First-principles data

| Formula | Method | Remark | Result |
|---|---|---|---|
| P2<sub>1</sub>2<sub>1</sub>2<sub>1</sub> GeF<sub>2</sub>(100) with a Pnma NiGe(101) overlayer | r2SCAN+rVV10 with HSE06 band edges | this method failed a lab check: a barrier's change between two metals on one substrate | n-type SBH 2.90 eV; p-type SBH 2.24 eV |
| Ia-3 Lu<sub>2</sub>O<sub>3</sub>(100) on top of P6<sub>3</sub>mc AlN(11-20) | r2SCAN+rVV10 with HSE06 band edges | - | valence band offset of Lu<sub>2</sub>O<sub>3</sub> with respect to AlN -0.37 eV; conduction band offset of Lu<sub>2</sub>O<sub>3</sub> with respect to AlN -0.30 eV |
| film of TiAl<sub>3</sub> on Ge(001) | r2SCAN with HSE06 band edges | this method failed its lab check | n-type SBH 0.36 eV; p-type SBH 0.29 eV |
| Al<sub>2</sub>O<sub>3</sub> with an Ir<sub>3</sub>Al metal gate | r2SCAN with HSE06 band edges | a learned potential made the glass; doubtful | p-type SBH 3.856 eV |
| Ge<sub>0.96875</sub>Si<sub>0.03125</sub>/Zn<sub>0.3125</sub>Cd<sub>0.625</sub>Mg<sub>0.0625</sub>S, coherently strained to (110)-oriented GaAs | HSE06 + spin-orbit coupling | this method failed a lab check: barrier for electrons | conduction band offset of Zn0.3125Cd0.625Mg0.0625S with respect to Ge0.96875Si0.03125 -0.301 eV |
| TiTe<sub>2</sub> contact to ML PdSe<sub>2</sub> | r2SCAN+rVV10 | - | work per unit area to rigidly separate the interface 0.277 J m-2; interlayer distance 3.298 Å; contact work function 5.013 eV; vacuum level (VL) shift due to the added sheet 0.012 eV |
| P4/nmm CuMnAs(110) on I4/mmm WSi2(101) | r2SCAN+rVV10 | - | separation work 2.28 J m-2; minimum atom–atom distance between film and substrate 2.19 Å; contact potential difference Φ(CuMnAs) − Φ(WSi<sub>2</sub>) -1.03 eV |
| Ti<sub>0.8</sub>B<sub>0.2</sub>O<sub>1.38</sub>N<sub>0.35</sub>/GaN heterojunction | dielectric-dependent PBE0 | a learned potential made the glass | calculated E<sub>g</sub>,ins 3.975 eV |
| LaAl0.5Lu0.5O3/AgNbO3 on BaTiO3(001) | a dielectric-dependent hybrid + spin-orbit coupling | this method failed a lab check: barrier for electrons | conduction band offset of AgNbO<sub>3</sub> with respect to LaAl<sub>0.5</sub>Lu<sub>0.5</sub>O<sub>3</sub> -3.593 eV |
| film of LaPd<sub>3</sub> on O-terminated diamond(001) | r2SCAN with HSE06 band edges | this method failed its lab check | n-type SBH 4.32 eV; p-type SBH 0.98 eV |
| film of Nb(110) on CaO(110) | r2SCAN+rVV10 | - | interfacial distance 2.38 Å |
| P-3c1 Mg<sub>4</sub>Ta<sub>2</sub>O<sub>9</sub>(0001) on top of P6<sub>3</sub>/mmc WSe<sub>2</sub>(0001) | r2SCAN+rVV10 with HSE06 band edges | - | valence band offset of Mg<sub>4</sub>Ta<sub>2</sub>O<sub>9</sub> with respect to WSe<sub>2</sub> -0.93 eV; conduction band offset of Mg<sub>4</sub>Ta<sub>2</sub>O<sub>9</sub> with respect to WSe<sub>2</sub> 3.54 eV |